beta-Ga2O3 (C2/m), S atom occupying an O lattice site, orientation-averaged, 1×10²⁰ cm⁻³ neutral defects on three-coordinate oxygen sites bonded to two octahedral gallium atoms by r2SCAN + T-matrix and Boltzmann transport (remark: this method missed its lab check) -> lattice thermal conductivity at room temperature with a boundary scattering length of 20 nm 5.70 W m-1 K-1, lattice thermal conductivity at room temperature with a boundary scattering length of 100 nm 9.31 W m-1 K-1, lattice thermal conductivity at room temperature with a boundary scattering length of 1000 nm 14.3 W m-1 K-1
corundum (Al2O3), Sn atom occupying an Al lattice site, charge state +1, free-carrier scattering neglected, defect concentration 1 × 10²⁰ cm⁻³, directionally averaged by HSE06 (partly with r2SCAN force constants) + T-matrix and Boltzmann transport (remark: the same calculation in r2SCAN missed its lab check on dopants that give free carriers) -> lattice thermal conductivity at room temperature with defect scattering from the mass difference only 28.8 W m-1 K-1
β-SiC, Ga atom occupying a C lattice site, net charge: +2, unpaired electrons: 3, free-carrier scattering omitted by HSE06 (partly with r2SCAN force constants) + T-matrix and Boltzmann transport (remark: the same calculation in r2SCAN missed its lab check on dopants that give free carriers; the defect's scattering is probably a little low; leaves out scattering by the defect's spin or reorientation; may not be converged in the phonon mesh; from a small supercell, whose images affect the defect strongly) -> lattice heat conductivity for 1 × 10¹⁷ defects per cubic centimetre at room temperature 536 W m-1 K-1, κ_L at room temperature with 1 × 10¹⁸ defects/cm³ 509 W m-1 K-1, lattice heat conductivity for 1 × 10¹⁹ defects per cubic centimeter at room temperature 405 W m-1 K-1, lattice thermal conductivity at room temperature for a defect concentration of 1 × 10²⁰ cm⁻³ 210 W m-1 K-1
C (Fd-3m), O interstitial defect, neutral charge state, defect density 1×10²⁰ cm⁻³ by HSE06 (partly with r2SCAN force constants) + T-matrix and Boltzmann transport (remark: the same calculation in r2SCAN missed its lab check; from a small supercell, whose images affect the defect strongly) -> lattice thermal conductivity at room temperature with defect scattering from force-constant changes only (defect mass neglected) 1090 W m-1 K-1
rock-salt MgO, Ag atom occupying a Mg lattice site, q = -1, n_def = 1 × 10²⁰ cm⁻³, no scattering by free carriers by HSE06 (partly with r2SCAN force constants) + T-matrix and Boltzmann transport (remark: the same calculation in r2SCAN missed its lab check on dopants that give free carriers) -> lattice thermal conductivity at room temperature with defect scattering from the mass difference only 44.7 W m-1 K-1
w-AlN, B atom occupying an Al lattice site, uncharged defects, mean over crystal directions by PBEsol (partly with r2SCAN force constants) + T-matrix and Boltzmann transport (remark: the same calculation in r2SCAN missed its lab check) -> lattice heat conductivity for 1 × 10¹⁷ defects per cubic centimetre at room temperature 312 W m-1 K-1, κ_L at room temperature with 1 × 10¹⁸ defects/cm³ 311 W m-1 K-1, lattice heat conductivity for 1 × 10¹⁹ defects per cubic centimeter at room temperature 300 W m-1 K-1, lattice thermal conductivity at room temperature for a defect concentration of 1 × 10²⁰ cm⁻³ 233 W m-1 K-1, lattice thermal conductivity κ_L (300 K, 1e21 defects/cm³) 117 W m-1 K-1
zinc-blende BN, Ru atom occupying a B lattice site, q = +1, n_def = 1 × 10²⁰ cm⁻³, no scattering by free carriers by HSE06 (partly with r2SCAN force constants) + T-matrix and Boltzmann transport (remark: the same calculation in r2SCAN missed its lab check on dopants that give free carriers; the defect's scattering is probably a little low; from a small supercell, whose images affect the defect strongly) -> lattice thermal conductivity κ_L at room temperature including only the force-constant perturbation of the defect 477 W m-1 K-1
zinc indium gallium oxide (ZnInGaO4) (R3m), Nb atom occupying an In lattice site, ordered host, defect charge +2, defect density 1E20/cm³, carrier scattering of phonons omitted, direction-averaged by r2SCAN + T-matrix and Boltzmann transport (remark: this method missed its lab check on dopants that give free carriers; the defect's scattering is probably a little low; the change in the bonds probably reaches beyond the atoms calculated; the real, disordered material conducts heat much less well) -> lattice thermal conductivity κ_L at room temperature including only the force-constant perturbation of the defect 20.1 W m-1 K-1
hexagonal GaN, Ge atom occupying a Ga lattice site, charge state +1, free-carrier scattering neglected, defect concentration 1 × 10²⁰ cm⁻³, directionally averaged by PBEsol (partly with r2SCAN force constants) + T-matrix and Boltzmann transport (remark: the same calculation in r2SCAN missed its lab check on dopants that give free carriers) -> lattice thermal conductivity at room temperature with defect scattering from the mass difference only 224 W m-1 K-1
zinc-blende InP (F-43m), O atom occupying a P lattice site, q = +1, n_def = 1 × 10²⁰ cm⁻³, no scattering by free carriers by r2SCAN + T-matrix and Boltzmann transport (remark: this method missed its lab check on dopants that give free carriers; the defect's scattering is probably a little low; the change in the bonds probably reaches beyond the atoms calculated) -> lattice thermal conductivity at room temperature with a boundary scattering length of 20 nm 4.38 W m-1 K-1, lattice thermal conductivity at room temperature with a boundary scattering length of 100 nm 11.0 W m-1 K-1, lattice thermal conductivity at room temperature with a boundary scattering length of 1000 nm 25.1 W m-1 K-1
β-Si3N4, C atom occupying a N lattice site, N position 2c on the triad axis, defect charge -1, carrier–phonon scattering omitted, orientation-averaged by PBEsol (partly with r2SCAN force constants) + T-matrix and Boltzmann transport (remark: the same calculation in r2SCAN missed its lab check on dopants that give free carriers; the defect's scattering is probably a little low; the change in the bonds probably reaches beyond the atoms calculated; this method makes the pure crystal's conductivity far too high) -> lattice heat conductivity for 1 × 10¹⁷ defects per cubic centimetre at room temperature 163 W m-1 K-1, κ_L at room temperature with 1 × 10¹⁸ defects/cm³ 163 W m-1 K-1, lattice heat conductivity for 1 × 10¹⁹ defects per cubic centimeter at room temperature 160 W m-1 K-1, lattice thermal conductivity at room temperature for a defect concentration of 1 × 10²⁰ cm⁻³ 142 W m-1 K-1, lattice thermal conductivity κ_L (300 K, 1e21 defects/cm³) 86.1 W m-1 K-1
zinc-blende GaAs (F-43m), Bi on Ga's site, neutral by PBEsol (partly with r2SCAN force constants) + T-matrix and Boltzmann transport (remark: the same calculation in r2SCAN missed its lab check; from a small supercell, whose images affect the defect strongly) -> lattice heat conductivity for 1 × 10¹⁷ defects per cubic centimetre at room temperature 35.8 W m-1 K-1, κ_L at room temperature with 1 × 10¹⁸ defects/cm³ 34.4 W m-1 K-1, lattice heat conductivity for 1 × 10¹⁹ defects per cubic centimeter at room temperature 28.4 W m-1 K-1, lattice thermal conductivity at room temperature for a defect concentration of 1 × 10²⁰ cm⁻³ 16.5 W m-1 K-1, lattice thermal conductivity κ_L (300 K, 1e21 defects/cm³) 6.34 W m-1 K-1